Calculations on W-doped Rh Σ5 (210)[001] symmetric tilt grain boundary (fcc) (0.81 nm² per solute atom) with RPBE (remark: the same calculation in r2SCAN missed its lab check) yield a segregation energy from a substitutional site in bulk Rh (negative if bound) (most stable site) of -0.06 eV.